First-principles data

r²SCAN predicts that BO3Sb (P213, #198) has a net magnetic moment μ of 0.00 μ_B/atom. r²SCAN predicts that BaCo2GdO5 (P4/mmm, #123) has a crystallographic density D_x of 7.17 g cm⁻³, a formation energy ΔE_cp relative to the most competing phases of 22 meV/atom, a crystal binding energy relative to isolated atoms of 5.62 eV per atom and a total DOS at the Fermi energy of 0.31 per eV per atom.